At the transition-state theory on PBEsol with r²SCAN+rVV10's prefactor level, a single H adatom on monolayer WSe2 (remark: the same calculation in r2SCAN+rVV10 missed its lab check on barriers) shows a per-path rate constant for hopping in the lowest-barrier direction at 25 °C of 6.7e-08 s⁻¹, a per-path rate constant for hopping in the lowest-barrier direction at 100 °C of 0.00085 s⁻¹, a per-path rate constant for hopping in the lowest-barrier direction at 250 °C of 43 s⁻¹ and a per-path rate constant for hopping in the lowest-barrier direction at 400 °C of 18000 s⁻¹.
According to LAK on r²SCAN geometries, an O atom (bonded to 1 In, 1 Ga and 1 Zn at 1.87 to 2.05 Å) in a-InGaZnO4 (cooling rate 270 K/ps) (no defects, quench #7) (remark: such values missed their lab check; a learned potential made the glass) has an electric quadrupole coupling constant C_Q of the O-17 nucleus of 5.10 MHz.
At the r²SCAN+rVV10//rev-vdW-DF2 level, the reaction CoH(PF3)2* → Co(PF3)2* + H* on Co(0001) (remark: this method puts whole depositions too far uphill; a bond is so stretched that an adsorbate may be little more than its pieces; a ligand is bound by another atom than usual) shows a reaction energy E_rxn, non-interacting separate adsorbates of -0.60 eV.
According to r²SCAN-D4/SMD//B3LYP-D4, aqueous Ge–Ge bond scission in the Ge model cluster Ge(OH)3–GeH3 by HF (explicit solvation by 3 further H2O, 1 mol dm⁻³ etchant, by an associative mechanism) (remark: this method missed its lab check; in ωB97M-V/SMD it lies below a neighboring minimum, so is no barrier from that side) has a Gibbs energy of activation for TS1 measured from the separated reactants (Ge-F formation and H transfer, 25 °C) of 35.8 kJ/mol, a ΔG‡ of TS2 (Ge–Ge scission, 25 °C) measured from the separated reactants of 145.8 kJ/mol and a G_rel of the 3rd TS (H transfer, T = 25 °C, zero at separated reactants) of 128.7 kJ/mol.
At the scalar-relativistic CCSD(T) level, an isolated neutral Be–W atom pair (lowest electronic state found, relative to the separated-atom limit) (remark: not checked against measurements; lacks spin-orbit coupling, which matters here) shows an interaction potential at an internuclear distance of 2.2 Å of -1.119 eV.
According to r²SCAN with spin–orbit coupling + Boltzmann transport with a constant mean free path, Ni3Ti-type HfPd3 (at the r2SCAN equilibrium geometry) (remark: not checked against measurements) has an orbital contribution to the transverse MR ratio (3-axis avg., B·λ = 100 T·nm) of 0.81 %, an orbital contribution to the transverse MR ratio (3-axis avg., B·λ = 1000 T·nm) of 38 %, a longitudinal orbital magnetoresistance Δρ/ρ at Bℓ = 100 T nm, averaged over three axes of 0.12 % and a longitudinal orbital magnetoresistance Δρ/ρ at Bℓ = 1000 T nm, averaged over three axes of 2.9 %.
According to r²SCAN+rVV10, the reaction Mo(NMe2)4 → Mo(NMe2)3* + NMe2* (Mo(NMe2)4 = tetrakis(dimethylamido)molybdenum) on clean C54-TiSi2(001) (slab cell with a surface area of 1.57 nm²) (remark: other bonds change too; the slab has a lower form) has a Mo–N separation at the saddle point for the bond that breaks of 4.12 Å and a minimum possible magnitude of the transition state's imaginary frequency of 168 1/cm.
At the HSE06 ΔSCF on r²SCAN+rVV10 geometries level, a Si atom (in C6H14NSi; bonded to N and 2 C, and to O of the surface) of the adsorbed product of the step O-H* + SiMe3(NC4H8) → O-SiMe2(NC4H8)* + CH4 on α-cristobalite SiO2(101) surface with 4.9 single silanol groups per nm² (surface concentration Γ = 0.61 nm⁻²) (remark: not checked against measurements; the product may have lower forms) shows a core-level Si 2p3/2 binding-energy shift (relative to Si bonded to N and 3 C in gaseous SiMe3(NC4H8)) of 1.29 eV.